| crystal | space group | system | method | remark | result |
|---|---|---|---|---|---|
| trigonal AuCu2InSn4 | P-3m1, #164 | - | hybrid DFT (HSE06) | - | density of electronic states g(E) within roughly 0.4 eV on either side of the Fermi level 0.361 states/eV per atom |
| tetragonal CaLa2SbN | P4/mmm, #123 | - | MS-B86bl | - | density of electronic states g(E) within roughly 0.4 eV on either side of the Fermi level 0.650 states/eV per atom |
| tetragonal Co2Pt3Ni | P4/mmm, #123 | nickel-site gold, 12.5% Au-doped | DFT (r2SCAN) | - | density of electronic states g(E) within roughly 0.4 eV on either side of the Fermi level 0.898 states/eV per atom; spin polarization P close to the Fermi level -60.81 %; total magnetization of the cell 47.87 μ_B; largest local spin magnetic moment μ_spin 2.145 μ_B |
| monoclinic ZrPt8 | C2/m, #12 | - | DFT (PBEsol) | - | density of electronic states g(E) within roughly 0.4 eV on either side of the Fermi level 0.840 states/eV per atom |
| monoclinic Sc2CuGe2 | C2/m, #12 | scandium-site tungsten (15-fold site), 1-in-12 replacement | DFT (r2SCAN) | - | density of electronic states g(E) within roughly 0.4 eV on either side of the Fermi level 0.457 states/eV per atom |
| tetragonal V8Co | I4/mmm, #139 | neutral vanadium vacancy (next to 1 Co and 13 V), 27-site supercell | DFT (r2SCAN) | - | density of electronic states g(E) within roughly 0.4 eV on either side of the Fermi level 1.143 states/eV per atom |
| orthorhombic Nb2WReSe8 | Pmm2, #25 | selenium-site tellurium (site 3 of 4), 1-in-16 replacement | rVV10 | doubtful: the cells may differ in a second way, such as a distortion that only some of them made, so their differences needn't come from the stated change | density of electronic states g(E) within roughly 0.4 eV on either side of the Fermi level 0.488 states/eV per atom; total magnetization of the cell 0.548 μ_B; largest local spin magnetic moment μ_spin 0.262 μ_B |
| rhombohedral Ag2CuAl2 | R3m, #160 | - | DFT (r2SCAN) | - | density of electronic states g(E) within roughly 0.4 eV on either side of the Fermi level 0.278 states/eV per atom |
| Ta3WO6 | R3 | Zr substituting for Ta (site 3 of 3), 1 in 12 | DFT-LDA | - | density of electronic states g(E) within roughly 0.4 eV on either side of the Fermi level 0.369 states/eV per atom |
| tetragonal Ba2AuIn3Al4 | P-4m2, #115 | neutral antisite indium on the aluminum sublattice (site 2 of 3), 30-site supercell | DFT (r2SCAN) | - | density of electronic states g(E) within roughly 0.4 eV on either side of the Fermi level 0.346 states/eV per atom |
| hexagonal ZrIrSn | P-62c, #190 | tin-site gallium, 1-in-12 replacement | hybrid DFT (HSE06) | - | density of electronic states g(E) within roughly 0.4 eV on either side of the Fermi level 0.252 states/eV per atom |
| monoclinic HfCr2Al5 | C2/m, #12 | hafnium-site yttrium, 1-in-4 replacement | MS-B86bl | - | density of electronic states g(E) within roughly 0.4 eV on either side of the Fermi level 0.448 states/eV per atom; spin polarization P close to the Fermi level -17.83 %; total magnetization of the cell 24.97 μ_B; largest local spin magnetic moment μ_spin 3.170 μ_B |
| trigonal LaPdSn | P31m, #157 | - | TM | - | density of electronic states g(E) within roughly 0.4 eV on either side of the Fermi level 0.405 states/eV per atom |
| monoclinic AuZnPd2In2 | Cm, #8 | - | BEEF-vdW | - | density of electronic states g(E) within roughly 0.4 eV on either side of the Fermi level 0.292 states/eV per atom |
| hexagonal Nb3S4 | P6_3/m, #176 | niobium-site titanium, 1-in-12 replacement | DFT (r2SCAN) | - | density of electronic states g(E) within roughly 0.4 eV on either side of the Fermi level 0.375 states/eV per atom |
| orthorhombic SrPtIn4 | Cmcm, #63 | - | hybrid DFT (HSE06) | - | density of electronic states g(E) within roughly 0.4 eV on either side of the Fermi level 0.323 states/eV per atom |
| B2 NiMn | Pm-3m | Ta substituting for Ni, 1 in 16 | DFT (PBEsol) | - | density of electronic states g(E) within roughly 0.4 eV on either side of the Fermi level 0.814 states/eV per atom; spin polarization P close to the Fermi level -39.55 %; total magnetization of the cell 64.41 μ_B; largest local spin magnetic moment μ_spin 3.380 μ_B |
| Mg2Rh | Cmcm | neutral N interstitial, 36-atom cell | MS-PBEl | - | density of electronic states g(E) within roughly 0.4 eV on either side of the Fermi level 0.294 states/eV per atom |
| tetragonal LaYBi | I4/mmm, #139 | lanthanum-site strontium, 1-in-10 replacement | hybrid DFT (HSE06) | - | density of electronic states g(E) within roughly 0.4 eV on either side of the Fermi level 0.753 states/eV per atom |
| Ra2SrPtO6 | Fm-3m | Lu substituting for Ra, 1 in 8 | hybrid DFT (HSE06) | doubtful: the cell isn't fully relaxed | density of electronic states g(E) within roughly 0.4 eV on either side of the Fermi level 0.467 states/eV per atom |
| tetragonal HfPt6Ag | P4/mmm, #123 | - | r2SCAN+SOC | - | density of electronic states g(E) within roughly 0.4 eV on either side of the Fermi level 0.764 states/eV per atom |
| Nb2W2Se7Te | P1 | I substituting for Se (site 3 of 7), 1 in 14 | vdW-DF-cx | - | density of electronic states g(E) within roughly 0.4 eV on either side of the Fermi level 0.432 states/eV per atom |
| 2H-Ag | - | niobium on a lattice site, 4.17% Nb-doped | hybrid DFT (HSE06) | - | density of electronic states g(E) within roughly 0.4 eV on either side of the Fermi level 0.304 states/eV per atom |
| MoPt4Ni3 | C2/m | - | r2SCAN+rVV10 | - | density of electronic states g(E) within roughly 0.4 eV on either side of the Fermi level 1.062 states/eV per atom; spin polarization P close to the Fermi level -31.63 %; largest local spin magnetic moment μ_spin 0.972 μ_B |
| cubic VIr3 | Pm-3m, #221 | vanadium-site magnesium, 1-in-8 replacement | r2SCAN+rVV10 | - | density of electronic states g(E) within roughly 0.4 eV on either side of the Fermi level 0.569 states/eV per atom |
| LaScPd2 | P4/mmm | neutral La-on-Pd antisite, 32-atom cell | hybrid DFT (HSE06) | - | density of electronic states g(E) within roughly 0.4 eV on either side of the Fermi level 0.690 states/eV per atom |
| Ba3Ti4O9 | R-3m | neutral Ba vacancy (9-fold site), 32-atom cell | r2SCAN-L | - | density of electronic states g(E) within roughly 0.4 eV on either side of the Fermi level 0.318 states/eV per atom; spin polarization P close to the Fermi level 64.45 %; total magnetization of the cell 5.908 μ_B; largest local spin magnetic moment μ_spin 0.792 μ_B |
| cubic Ca3InO | Pm-3m, #221 | - | r2SCAN+D3(BJ) | - | density of electronic states g(E) within roughly 0.4 eV on either side of the Fermi level 0.513 states/eV per atom |
| orthorhombic WP2 | - | phosphorus-site carbon (5-fold site), 4.17% C-doped | DFT (r2SCAN) | - | density of electronic states g(E) within roughly 0.4 eV on either side of the Fermi level 0.185 states/eV per atom |
| hexagonal TiNbGaC | P-6m2, #187 | niobium-site tantalum, 1-in-8 replacement | DFT (r2SCAN) | - | density of electronic states g(E) within roughly 0.4 eV on either side of the Fermi level 0.312 states/eV per atom |
| hexagonal Ti7Nb3Ga3Sb3 | P-62m, #189 | antimony-site lead, 1-in-6 replacement | HSE12 | - | density of electronic states g(E) within roughly 0.4 eV on either side of the Fermi level 0.505 states/eV per atom |
| rhombohedral Zr2WTi2C5 | R3m, #160 | - | SOGGA | - | density of electronic states g(E) within roughly 0.4 eV on either side of the Fermi level 0.263 states/eV per atom |